r²SCAN run on amorphous In-Zn oxide (In:Zn = 1:1), O atom (bonded to 1 In and 2 Zn; 3.08 Å from the defect) at an O vacancy (charge 0; the missing O was bonded to 1 In and 2 Zn; nearest metals Zn at 1.7 Å, In at 1.8 Å, Zn at 2.3 Å, Zn at 3.4 Å and Zn at 3.5 Å) (remark: not checked against measurements; a learned potential made the glass; the structure isn't a minimum in HSE06; with the core hole its sign may differ) finished: initial-state ΔBE(O 1s) vs. the O mean in the defect-free film = 0.05 eV, O 1s binding energy shift in the initial-state approximation, relative to the same atom without the defect = 0.09 eV
G0W0@ωB97X-D3(BJ)//ωB97X-D3(BJ) run on gaseous AlF2I, name: difluoroiodoaluminium (remark: not checked against measurements) finished: binding energy of occupied level 2, counted from the highest, with levels of like energy grouped = 12.7 eV, binding energy of occupied level 3, counted from the highest, with levels of like energy grouped = 15.4 eV, binding energy of occupied level 4, counted from the highest, with levels of like energy grouped = 15.9 eV, binding energy of occupied level 5, counted from the highest, with levels of like energy grouped = 16.6 eV, binding energy of occupied level 6, counted from the highest, with levels of like energy grouped = 17.6 eV, binding energy of occupied level 7, counted from the highest, with levels of like energy grouped = 21.9 eV
rev-vdW-DF2 run on hydroxylated α-Al2O3(0001) surface with 15.3 bridging OH groups per nm², band of the bend of OH bonded to two Al and Ru (mixed with the bend of OH bonded to two Al; the highest in wavenumber of 3 such; one mode per cell) at the reacting site after the step O-H* + RuCp2 → O-Ru(C5H5)* + CpH, 1.4 nm² supercell (remark: such values missed their lab check in r2SCAN+rVV10; the product may have lower forms) finished: harmonic normal-mode frequency = 1092 cm^-1
rev-vdW-DF2 run on MoO2Br2* dissociation to MoO2Br* + Br* on CH3/Mo(321) with 7.2 CH3 species/nm², 1.11 nm² surface supercell (remark: this method missed its lab check on clean surfaces' barriers; the layer rearranges into a higher form than its reference, and a lower one may exist; the search may have missed a lower arrangement of the layer; further bonds break past the saddle) finished: intrinsic activation energy of the surface step, from the adsorbed reactant = 0.71 eV, transition-state level on the energy profile, with the gas-phase reactant as zero = -2.93 eV
r²SCAN run on amorphous indium zinc oxide with an atomic In:Zn ratio of 5:1, Zn atom (bonded to 4 O; 3.81 Å from the defect) at an O vacancy (charge +2; the missing O was bonded to 4 In; nearest metals In at 2.4 Å, In at 2.4 Å, In at 2.5 Å, In at 2.6 Å and Zn at 3.7 Å) (remark: such values missed their lab check; a learned potential made the glass) finished: ⁶⁷Zn NMR quadrupolar coupling parameter C_Q = 20.1 MHz, EFG asymmetry parameter η = 0.63
binary-encounter-Bethe (BEB) theory on G0W0 levels//ωB97X-D3(BJ) run on gaseous ZnMe2, name: dimethylzinc (remark: not checked against measurements) finished: Maxwellian-averaged ionization rate coefficient at an electron temperature of 2 eV = 2.4e-16 m³/s, Maxwellian-averaged ionization rate coefficient at an electron temperature of 3 eV = 2e-15 m³/s, Maxwellian-averaged ionization rate coefficient at an electron temperature of 5 eV = 1.3e-14 m³/s, Maxwellian-averaged ionization rate coefficient at an electron temperature of 10 eV = 6.7e-14 m³/s
RPBE//rev-vdW-DF2 run on the reaction SiH3OC(CH3)(CHC(CH3)(O))* → acac* + SiH3* on Ru(10-11), acac: acetylacetonate (remark: not checked against measurements; a lower, chelated state may have been missed) finished: energy of reaction with all species adsorbed separately = -2.27 eV
HSE06 on r2SCAN geometries run on amorphous multicomponent oxide with In, Ga and Zn cations in a mole ratio of 3:2:1, Zn atom (bonded to 5 O; 3.63 Å from the defect) at interstitial H (charge -1; as a hydroxyl; nearest metals Ga at 2.5 Å, Ga at 2.6 Å, Ga at 2.6 Å, In at 2.8 Å and In at 2.8 Å) (remark: such values missed their lab check; a learned potential made the glass; it may ionize in a larger cell; metals trap two of the electrons, and in HSE06 such forms are almost never as stable as charge +1; includes a lasting rearrangement of the glass) finished: ⁶⁷Zn NMR quadrupolar coupling parameter C_Q = -11.8 MHz
r2SCAN+rVV10//rev-vdW-DF2 run on the reaction Ni(CH3CH(CH2)NCHCHNCH(CH3)CH3)* → Ni* + CH3CH(CH2)NCHCHNCH(CH3)CH3* on Al-terminated NiAl(100) (remark: the same calculation in rev-vdW-DF2 missed its lab check) finished: intrinsic activation energy of the surface step, from the adsorbed reactant = 1.18 eV
PBEsol ΔSCF on HSE06 geometries run on amorphous HfO2 on amorphous InGa3Zn2O8, Hf atom (bonded to 6 O at 2.01 to 2.25 Å and 1 F at 2.20 Å; bonded to the added F; 0.2 Å into the amorphous HfO2 from the interface) at an O vacancy with added 2 F (charge +2; 1.5 Å into the amorphous HfO2 from the interface) in a stack (remark: atoms' shifts narrowly missed their lab check; one small model of the interface; includes a wider rearrangement of the stack; the frozen core made Hf's shifts 21% too large in test molecules) finished: Hf 4f chemical shift from the average binding energy in the bulk-like region of the amorphous HfO2 in the absence of the defect = -0.10 eV, initial-state component of the Hf 4f binding-energy shift, referenced to the average peak position inside the pristine a-HfO2 = -0.17 eV, ΔBE(Hf 4f), final-state component, w.r.t. avg. BE inside defect-free a-HfO2 = 0.07 eV
optB86b-vdW on r2SCAN geometries run on tantalum metal (#136), Ni solute (remark: the same calculation in r2SCAN missed its lab check; this route is in doubt) finished: equilibrium Ea for interstitial diffusion, from the ground-state site = 2.78 eV
LAK on r2SCAN geometries run on amorphous multicomponent oxide with In, Ga and Zn cations in a mole ratio of 1:3:6, O atom (bonded to 1 Ga and 2 Zn; 2.97 Å from the defect) at an O vacancy holding two H (charge +2; as one H on metal and a hydroxyl; the missing O was bonded to 4 Zn; nearest metals Zn at 1.8 Å, Zn at 2.1 Å, Zn at 2.7 Å, Zn at 2.9 Å and Ga at 3.5 Å) (remark: such values missed their lab check; a learned potential made the glass) finished: C_Q(¹⁷O) = 3.89 MHz
r2SCAN+rVV10 run on bilayer of MoSiGeN4 (N-Ge-N-Mo-N-Si-N from the bottom) on MoSiGeN4 (N-Si-N-Mo-N-Ge-N from the bottom) sliding from AbBcBbA BcCaCcB to AbBcBbA CaAbAaC stacking, atomic planes listed from the bottom, A/B/C for anions and a/b/c for cations (remark: this method missed its lab check) finished: shear domain wall width (Frenkel-Kontorova model) = 6.37 nm
r2SCAN+rVV10 run on uncovered hexagonal La2O3(0001), band of the antisymmetric La-O stretch of O bonded to Hf and three La (one mode per cell) at the reacting site after the step HfCl4 → HfCl3* + Cl*, 1.2 nm² supercell (remark: other bonds also changed, which the equation doesn't show; the product may have lower forms) finished: mean internuclear distance r of the bonds taking part in the stretch = 2.445 Å, bond-projected interatomic force constant in Cartesian coordinates = 2.1 eV/Å²
HSE06-D3(BJ)//r2SCAN+rVV10 run on α-cristobalite SiO2(101) with 4.9 × 10¹⁴ NH2 cm⁻², etch step (*O)2SiF2 + HF(g) + H2O(g) → (*O)SiF3 + *OH + H2O(g) (HF breaking the Si-O back bond, with H2O as the proton's relay; once the site has reacted with 1 HF), 1.63 nm² supercell (remark: r2SCAN+rVV10 missed its lab check on barriers; the surface is metastable, as it has a lower form) finished: E(TS) − E(adsorbed reactants) = 1.36 eV, energy of the transition state with respect to the infinitely separated reactants = 0.10 eV, backward barrier from the surface-bound products = 0.87 eV
r2SCAN+rVV10 run on adsorbed trisilylamine on the clean Ni(111) surface, coverage 1.20 per nm², reacted: split into Si3NH6 (on Ni) and 3 × H (on Ni), 3 Si-H bonds opened (remark: this method missed its lab check; other products may be lower) finished: reactive adsorption energy from the gas (negative if exothermic) = -5.12 eV